First-principles data

clean AlSb (110), neutral In atom on Al's site, 1.61 nm² cell by ωB97M-V//r²SCAN+rVV10 (remark: r2SCAN+rVV10 missed its lab check) → segregation energy from the sixth atomic layer to the top atomic layer (negative if favourable) -0.26 eV, segregation energy from the sixth atomic layer to the second atomic layer (negative if favourable) -0.02 eV, segregation energy from the sixth atomic layer to the third atomic layer (negative if favourable) -0.02 eV, segregation energy from the sixth atomic layer to the fourth atomic layer (negative if favourable) 0.00 eV
clean GaAs(110) surface under +3.0% in-plane strain, neutral Zn atom on Ga's site, 1.44 nm² cell by rev-vdW-DF2//r²SCAN+rVV10 (remark: r2SCAN+rVV10 missed its lab check) → segregation energy from the sixth atomic layer to the top atomic layer (negative if favourable) -0.07 eV, segregation energy from the sixth atomic layer to the second atomic layer (negative if favourable) 0.02 eV, segregation energy from the sixth atomic layer to the third atomic layer (negative if favourable) -0.03 eV, segregation energy from the sixth atomic layer to the fourth atomic layer (negative if favourable) -0.01 eV
clean GaSb (110), neutral Zn atom on Ga's site, 1.58 nm² cell by HSE06-D3(BJ)//r²SCAN+rVV10 (remark: r2SCAN+rVV10 missed its lab check; its electronic state is in doubt) → segregation energy from the sixth atomic layer to the top atomic layer (negative if favourable) -0.03 eV, segregation energy from the sixth atomic layer to the second atomic layer (negative if favourable) 0.02 eV, segregation energy from the sixth atomic layer to the third atomic layer (negative if favourable) -0.01 eV, segregation energy from the sixth atomic layer to the fourth atomic layer (negative if favourable) -0.02 eV
clean GaP (110), neutral Bi atom on P's site, 1.25 nm² cell by rev-vdW-DF2//r²SCAN+rVV10 (remark: r2SCAN+rVV10 missed its lab check) → segregation energy from the sixth atomic layer to the top atomic layer (negative if favourable) -1.41 eV, segregation energy from the sixth atomic layer to the second atomic layer (negative if favourable) -0.27 eV, segregation energy from the sixth atomic layer to the third atomic layer (negative if favourable) -0.19 eV, segregation energy from the sixth atomic layer to the fourth atomic layer (negative if favourable) -0.05 eV
chlorine-covered germanium (110) surface, neutral Sn atom on Ge's site, 1.36 nm² cell by r²SCAN+rVV10 (remark: this method missed its lab check; includes the strain of a crowded layer) → segregation energy from the sixth atomic layer to the top atomic layer (negative if favourable) -0.13 eV, segregation energy from the sixth atomic layer to the second atomic layer (negative if favourable) -0.06 eV, segregation energy from the sixth atomic layer to the third atomic layer (negative if favourable) -0.05 eV, segregation energy from the sixth atomic layer to the fourth atomic layer (negative if favourable) -0.03 eV
clean InN(10-10), neutral As atom on N's site, 1.61 nm² cell by r²SCAN+rVV10 (remark: this method missed its lab check) → segregation energy from the sixth atomic layer to the top atomic layer (negative if favourable) -2.16 eV, segregation energy from the sixth atomic layer to the second atomic layer (negative if favourable) -0.52 eV, segregation energy from the sixth atomic layer to the third atomic layer (negative if favourable) -0.31 eV, segregation energy from the sixth atomic layer to the fourth atomic layer (negative if favourable) -0.05 eV
clean InAs(110), neutral Sb atom on As's site, 1.57 nm² cell by r²SCAN+rVV10 (remark: this method missed its lab check) → segregation energy from the sixth atomic layer to the top atomic layer (negative if favourable) -0.33 eV, segregation energy from the sixth atomic layer to the second atomic layer (negative if favourable) -0.05 eV, segregation energy from the sixth atomic layer to the third atomic layer (negative if favourable) -0.08 eV, segregation energy from the sixth atomic layer to the fourth atomic layer (negative if favourable) -0.01 eV
clean InSb (110), neutral Be atom on In's site, 1.80 nm² cell by r²SCAN+rVV10 (remark: this method missed its lab check) → segregation energy from the sixth atomic layer to the top atomic layer (negative if favourable) 0.30 eV, segregation energy from the sixth atomic layer to the second atomic layer (negative if favourable) 0.13 eV, segregation energy from the sixth atomic layer to the third atomic layer (negative if favourable) 0.00 eV, segregation energy from the sixth atomic layer to the fourth atomic layer (negative if favourable) -0.01 eV